Computed values

Task: estimate the HSE12s+SOC result for TaMoGa (I4mm).
Answer: cell volume per atom 16.1 Å³/atom

Task: estimate the OFR2 result for normal spinel Zn2SnO4.
Answer: cell volume per atom 11.5 Å³/atom